Simulation summary

At the DFT (r2SCAN) level, Al$_6$PtLa (space group P4/mmm) shows a nearest neighbours (Al–Al) of 2.51 Å, a nearest neighbours (Pt–Al) of 2.56 Å and a nearest neighbours (La–Al) of 3.30 Å.
According to DFT (r2SCAN), MoLaPO (space group P4/nmm) has a nearest neighbours (La–O) of 2.35 Å and a nearest neighbours (Mo–P) of 2.51 Å.
At the DFT (r2SCAN) level, Sc8RuZn2 (space group C2/m) shows a nearest neighbours (Sc–Ru) of 2.66 Å and a nearest neighbours (Sc–Zn) of 2.67 Å.
According to DFT (r2SCAN), Zn$_5$RuNi$_4$ (space group Pmmm) has a nearest neighbours (Ni–Zn) of 2.47 Å and a nearest neighbours (Ru–Zn) of 2.60 Å.
At the r2SCAN+rVV10 level, Sr4SbAsI2 (space group P2/m) shows a nearest neighbours (Sr–As) of 3.09 Å, a nearest neighbours (Sr–Sb) of 3.20 Å and a nearest neighbours (Sr–I) of 3.51 Å.
At the DFT (r2SCAN) level, In$_2$Mo$_2$O$_7$(SeO$_3$)$_2$·H$_2$O (space group C2/c) shows a nearest neighbours (H–O) of 0.98 Å, a nearest neighbours (Mo–O) of 1.69 Å, a nearest neighbours (Se–O) of 1.69 Å and a nearest neighbours (In–O) of 2.09 Å.
At the r2SCAN+rVV10 level, Ag$_2$RbSbS$_4$ (space group P3$_2$21) shows a nearest neighbours (Sb–S) of 2.35 Å, a nearest neighbours (Ag–S) of 2.48 Å and a nearest neighbours (Rb–S) of 3.36 Å.
According to DFT (r2SCAN), Zn$_2$Pt$_3$Mg (space group Cmmm) has a nearest neighbours (Pt–Zn) of 2.64 Å and a nearest neighbours (Mg–Pt) of 2.70 Å.